Simulation summary

CuLiMgS4Sn (space group I-4) / PBEsol / bulk modulus: 54 GPa